PtBr2I2 in C2/m, Se_Br center, 1 in 10; PET-OMat-S+D3(BJ) (machine-learned potential); substitutional energy: 1.56 eV
Hg4N2ICl in P63/mmc; PET-OMat-S (machine-learned potential); θD^el: 160.3 K